First-principles data

According to r²SCAN shifted to the HSE06 gap + spin-orbit coupling, hexagonal rubidium lead arsenide (RbPbAs) (space group #186) has a no(589 nm) of 3.80 and a nc(589 nm) of 2.74.

At the r²SCAN+U+rVV10 level, Cs2RbMoBr6 (space group Fm-3m) shows an effective mass of electrons of 0.99 m_e.